DFT results

When tetragonal Ti-Fe-Al compound TiFe3Al2 in P4/mmm is calculated with r²SCAN (remark: doubtful: it includes the strain energy of another functional's geometry), the enthalpy of formation is -0.21 eV/atom.
When titanium at the bismuth position in tetragonal Ag1 Bi1 S1 Te1 in P4/nmm (site fraction 1/8) is calculated with r²SCAN, the density of states within about 0.4 eV of the Fermi energy is 0.229 states/eV per atom, the spin polarization around the Fermi energy is 17.79 %, the total magnetization of the cell is 0.974 μ_B and the maximum local spin moment is 0.850 μ_B.
We ran r²SCAN on tetragonal Ti-Co-Cu compound Ti6CoCu in I4/mmm and found that its unit cell dimension a is 4.208 Å, its cell parameter along the c axis is 13.77 Å, its ρ is 5.579 g/cc, its avg. NN distance r_NN is 2.664 Å and its minimum nearest-neighbour distance is 2.608 Å.
We ran HSE06 on rhombohedral Al5 Ga1 N5 P1 in R3 and found that its calculated band gap E_g is 3.50 eV.
When the (110) surface of TiTa4W5 in P4/mmm (9.0 Å film) is calculated with GAM, the density of states within about 0.2 eV of the Fermi energy is 0.972 states/eV per atom.
When gold at the copper position (site 1 of 2) in hexagonal Pt-Cu-Zn compound PtCu6Zn in P-6m2 (site fraction 1/18) is calculated with r²SCAN+SOC, the density of states within about 0.4 eV of the Fermi energy is 0.334 states/eV per atom.
We ran r²SCAN on D03 Fe3Ga and found that its spin polarization around the Fermi energy is -55.61 % and its maximum local spin moment is 2.719 μ_B. Experimentally, Fe3Ga (Fm-3m) has an ordered moment of 2.18 μB (for Fe, 298 K, site D).
We ran r²SCAN+SOC on orthorhombic Zr-Ti-Nb-Bi compound Zr4Ti2NbBi in Amm2 and found that its enthalpy of formation is -0.04 eV/atom.
When the (110) surface of CaRhN in P4/mmm (10.1 Å film) is calculated with PBEsol, the calculated band gap E_g is 0.00 eV.
When Te substituting for P in Ti2PBi in P63/mmc (1 in 8) is calculated with HSE06 (remark: doubtful: it includes the strain energy of another functional's geometry), the substitution energy E_sub is 2.09 eV.
We ran PET-OMat-S (machine-learned potential) on a neutral iridium-site vacancy (14-fold site) in cubic V-Ir-Al compound V3Ir4Al8 in Pm-3m (supercell size: 30 atoms, reference: pure elements) and found that its E_form is 3.02 eV.
When the (11-20) face of trigonal rubidium lithium lead chloride (RbLiPbCl6) in P312 (6.6 Å thick film) is calculated with r²SCAN, the CBM depth below vacuum is 5.83 eV.
When the (010) surface of Mg3Au2Zn4 in C2/m (6.4 Å film) is calculated with HSE06, the density of states within about 0.2 eV of the Fermi energy is 0.324 states/eV per atom.
When Al substituting for B in V5BGe3 in P63/mcm (1 in 4) is calculated with r²SCAN, the unit cell dimension a is 7.342 Å, the cell parameter along the c axis is 4.957 Å, the mean dopant–neighbour distance over the 6 closest atoms is 2.393 Å and the ΔV_atom/V_atom is 2.161 %.
We ran HSE06 on the (110) surface of Cs2Sb in Pnma (8.8 Å film) (remark: doubtful: it includes the strain energy of another functional's geometry) and found that its surface energy is 0.22 J m-2.
We ran HSE06 on tetragonal hafnium tungsten nitride (HfW3N2) in P4mm and found that its density of states within about 0.4 eV of the Fermi energy is 0.230 states/eV per atom.
When a neutral titanium-site vacancy in orthorhombic hafnium titanium nitride (HfTi2N4) in Cmcm (42 atoms per supercell) is calculated with LDA, the density of states within about 0.4 eV of the Fermi energy is 0.235 states/eV per atom.
We ran HSE06 on gallium at the manganese position in tetragonal yttrium manganese selenide (Y2MnSe4) in I41/amd (site fraction 1/4) (remark: doubtful: the moment doesn't fit the electron count, so bands are partly filled on this k-mesh) and found that its calculated maximum gap around the Fermi energy is 0.813 eV, its calculated energy of the lowest unoccupied state relative to the highest occupied state is 0.000 eV, its total magnetization of the cell is 14.5 μ_B and its maximum local spin moment is 4.516 μ_B.
When a neutral titanium-site vacancy (site 1 of 2) in hexagonal zinc lead titanium nitride (ZnPbTi4N2) in P-6m2 (32 atoms per supercell) is calculated with HISS, the density of states within about 0.4 eV of the Fermi energy is 0.418 states/eV per atom.
When bromine at the tellurium position in tetragonal cobalt(II) telluride in P4/nmm (site fraction 1/16) is calculated with HSE12s (remark: doubtful: the cells may be in different spin or electronic states, so their differences needn't come from the stated change), the density of states within about 0.4 eV of the Fermi energy is 0.480 states/eV per atom.
When copper at the silicon position in beta-strontium orthosilicate in P21/c (site fraction 1/4) is calculated with PBEsol+DMFT, the max. long-lived d moment (PM state) is 0.558 μ_B and the largest instantaneous d-electron local moment is 1.011 μ_B.
When tetragonal As1 Co2 P1 Sr1 in I4mm is calculated with PBEsol, the min. optical phonon freq. at Γ (imag. as negative) is 120.9 cm^-1.
When monoclinic sodium lithium ruthenium oxide (Na3LiRu4O8) in C2/m is calculated with PBEsol+DMFT, the max. long-lived d moment (PM state) is 0.512 μ_B, the largest instantaneous d-electron local moment is 1.488 μ_B and the ratio of the quasiparticle effective mass to the band mass is 1.556.
We ran PBEsol on the (001) face of tetragonal titanium indium carbide (Ti4In2C) in I41/amd (12.7 Å thick film) and found that its work function Φ is 4.01 eV.